First-principles data

| Compound | Space group | System | Method | Remark | Result |
|---|---|---|---|---|---|
| a regular In-O bond near the interface of amorphous HfO2 on amorphous InGaZn4O7 | - | 0.7 Å into the amorphous InGaZn4O7 from interface 2, total charge 0, reaction: among the atoms of In-O + H2O, a step that breaks Zn-O, O-Hf, Hf-O, Hf-O and O-H and forms In-O, Zn-O, Hf-O and O-H | RPBE | one path at one site in one model; a more direct path may be much lower; not checked against measurements | forward barrier 0.38 eV; reverse barrier 0.49 eV |
| isolated system of one neutral sulfur atom and one neutral rhodium atom | - | lowest-lying state found, unrestricted orbitals | scalar-relativistic r2SCAN | - | expectation value of S² (1.2 Å apart) 3.76; expectation value of S² (1.3 Å apart) 3.76; expectation value of S² (1.4 Å apart) 3.76; expectation value of S² (1.5 Å apart) 3.76; expectation value of S² (1.6 Å apart) 3.76; expectation value of S² (1.8 Å apart) 3.76 |
| Ru at the Σ3 (112)[1-10] symmetric tilt grain boundary (coherent twin) in bcc Mo | - | substituting for Mo, 2.74 solute atoms per nm² | LAK + Landauer transport | the same calculation in r2SCAN missed its lab check on pure metals' clean boundaries; may not be converged | specific resistance added to the clean boundary's 0.023 fΩ m²; specific resistance 0.699 fΩ m²; mean electron reflection probability 44.6 %; Landauer conductance per area 0.6384 ×10¹⁵ S/m² |
| clean (0001) facet of Ru | - | reaction MoCl5 → MoCl4* + Cl* at a full inhibitor layer of acetic acid (bound by AcOH → C2H3O2* + ½ H2; 7.6 per nm²), less one molecule per cell,, 1.57 nm² supercell, gas pressure 10 Pa | transition-state theory on rev-vdW-DF2//r2SCAN+rVV10 | not checked against measurements; from a constrained structure, not a true saddle; the adsorbed precursor is ionized, so this holds only at about one per cell; the inhibitors move aside, over an unknown barrier; the top may be a constrained point on the way into the layer; with estimated vibrations | log10 of the rate constant of the reaction from the adsorbed state in s⁻¹ (400 °C) 5.9 |
| KCu4Sb2 | R-3m | r2SCAN structure | HSE | - | product ρλ of resistivity and mean free path (constant mean free path, along a) 15.9 ×10⁻¹⁶ Ω m²; product ρλ of resistivity and mean free path (constant mean free path, along c) 5920 ×10⁻¹⁶ Ω m²; product ρλ of resistivity and mean free path (constant mean free path, from the conductivity's mean over directions) 23.9 ×10⁻¹⁶ Ω m² |
| dissociation of adsorbed CHNCC into adsorbed CCNC and H on the Al/Co-terminated CoAl(110) surface | - | - | rev-vdW-DF2 | this method missed its lab check; the program warned about an electronic state | activation barrier from the adsorbed reactant 0.55 eV |
| antipolar orthorhombic Pbca HfO<sub>2</sub> with a carbon cation fraction of 3.12% | - | fully relaxed Hf<sub>31</sub>CO<sub>64</sub> supercell, one special quasi-random structure | r2SCAN+rVV10 | not checked against measurements | shortest edge of the pseudocubic cell 5.000 Å; middle edge of the pseudocubic cell 5.053 Å; longest edge of the pseudocubic cell 5.217 Å |
| a-InGaZnO (In:Ga:Zn = 2:2:1) | - | O atom (bonded to 2 In and 1 Ga at 1.86 to 2.10 Å), quenched sample no. 6, free of defects | HSE06 on r2SCAN geometries | such values missed their lab check; a learned potential made the glass | quadrupole coupling C_Q of ¹⁷O 5.14 MHz |